{"compound": "Mn7CuN2", "space_group": "P4/mmm", "method": "SevenNet-l3i5 (machine-learned potential)", "formation energy [eV per atom]": -0.18}
{"compound": "Ge1 La6 Pb2", "space_group": "Amm2", "method": "SevenNet-0 (machine-learned potential)", "remark": "doubtful", "formation energy [eV per atom]": -0.60}
{"compound": "C2H8CdI2N4Se2", "space_group": "P2_1/c", "method": "r2SCAN+rVV10", "remark": "doubtful: it includes the strain energy of another functional's geometry", "formation energy [eV per atom]": -0.36}
{"compound": "Ti2CoMg intermetallic", "space_group": "F-43m", "method": "DFT-LDA", "remark": "doubtful: it includes the strain energy of another functional's geometry", "formation energy [eV per atom]": 0.15}